Simulation summary

Task: estimate the DFT-r2SCAN result for AgCuF₃ (I4/mcm, No. 140).
Answer: magnetic moment 0.20 μB per atom